Computed values

Within RPBE at r2SCAN's lattice, P(Ge) in zinc-blende Si0.5Ge0.5 (chemically ordered alloy, defect charge +1, point group T_d) is found to have an average P–Si bond length (4 bonds of the defect P, 64-site supercell, single k-point) of 2.356 Å.